Simulation summary

PET-OMat-S (machine-learned potential) predicts that SrCaAg (space group #12) has a heat of formation of -0.24 eV per atom.

HSE06 predicts that a sheet of ReOF2 (space group #12) (1 monolayer) (remark: doubtful: it includes the strain energy of another functional's geometry) has a heat of formation of -1.79 eV per atom.

PET-OMat-S+D3(BJ) (machine-learned potential) gives a sheet of InGaSe3 (space group #12) (1 monolayer) a heat of formation of -0.41 eV per atom.

r2SCAN gives MgHf12In3 (space group P4/mmm) a heat of formation of -0.11 eV per atom.

PET-OMAD-S (machine-learned potential) gives Ca3AuSn3Ge2 (space group P-62m) a heat of formation of -0.60 eV per atom.

HSE06 predicts that Ti2Ta2C3 (space group C2/m) (remark: doubtful: it includes the strain energy of another functional's geometry) has a heat of formation of -0.94 eV per atom.

r2SCAN gives Si2CGe (space group #12) (remark: doubtful: it includes the strain energy of another functional's geometry) a heat of formation of 0.41 eV per atom.

r2SCAN+D4 gives Ag2GaS3 (space group #9) a heat of formation of -0.43 eV per atom.

SevenNet-0 (machine-learned potential) predicts that Hf2RuGe2 (space group #127) has a heat of formation of -0.71 eV per atom.

PBEsol gives Pd7SnP2Te2 (space group #139) a heat of formation of -0.48 eV per atom.

r2SCAN+D3(BJ) gives HfSn2S6 (space group #162) a heat of formation of -0.96 eV per atom.

BLYP gives benitoite-type BaSi4O9 (remark: doubtful: it includes the strain energy of another functional's geometry) a heat of formation of -2.87 eV per atom.

r2SCAN predicts that MgScPt (space group #62) has a heat of formation of -0.97 eV per atom.

PBEsol predicts that CaGa2As2O7 (space group #155) has a heat of formation of -1.86 eV per atom.

LDA gives Sr3Ca3As4P2 (space group P-62m) (remark: doubtful: it includes the strain energy of another functional's geometry) a heat of formation of -1.16 eV per atom.

HSE06 gives Ba2LuWO6 (space group Fm-3m) (remark: doubtful: it includes the strain energy of another functional's geometry) a heat of formation of -2.89 eV per atom.

mBEEF gives CsPdBr3 (space group C2/m) (remark: doubtful: it includes the strain energy of another functional's geometry) a heat of formation of -1.20 eV per atom.

MACE-MPA-0 (machine-learned potential) predicts that La3Al4GaSnO14 (space group C2) has a heat of formation of -3.06 eV per atom.

r2SCAN gives ordered Ti3Te0.5Se0.5 (space group #200) a heat of formation of -0.39 eV per atom.

optPBE-vdW gives Sr2Cu2HfSe5 (space group C2/m) (remark: doubtful: it includes the strain energy of another functional's geometry) a heat of formation of -1.29 eV per atom.

r2SCAN+SOC predicts that SrIr2CuGa4 (space group #166) (remark: doubtful: it includes the strain energy of another functional's geometry) has a heat of formation of -0.42 eV per atom.

PBEsol gives InAlPSb (space group R3m) a heat of formation of -0.14 eV per atom.

PBEsol predicts that Mg2Zn4In3GaO12 (space group #6) has a heat of formation of -1.72 eV per atom.

PBEsol gives ordered YSn1.5Si0.5 (space group #20) a heat of formation of -0.42 eV per atom.

HSE06 gives Mg4ZrTi3O12 (space group #2) a heat of formation of -3.04 eV per atom.

vdW-DF-cx predicts that Sr8Pd5Au (space group I-4) (remark: doubtful: it includes the strain energy of another functional's geometry) has a heat of formation of -0.57 eV per atom.

PBEsol predicts that Ta2NbW2Mo4 (space group #12) has a heat of formation of -0.13 eV per atom.

LAK predicts that Ir3SeSTe4 (space group #8) (remark: doubtful: it includes the strain energy of another functional's geometry) has a heat of formation of -0.35 eV per atom.

PBEsol gives Ba5Cd6 (space group #187) a heat of formation of -0.27 eV per atom.

LDA gives Ba2In3GaO8 (space group #166) (remark: doubtful: it includes the strain energy of another functional's geometry) a heat of formation of -2.15 eV per atom.

HSE06 gives BaSrOsRhO6 (space group #146) (remark: doubtful: it includes the strain energy of another functional's geometry) a heat of formation of -1.81 eV per atom.

LDA predicts that BaIrGaO6 (space group #149) (remark: doubtful: it includes the strain energy of another functional's geometry) has a heat of formation of -1.81 eV per atom.